Simulation summary

At the DD-RSH-CAM level, BeAsP (Pna2₁, No. 33) shows a theoretical lowest direct bandgap of 2.368 eV.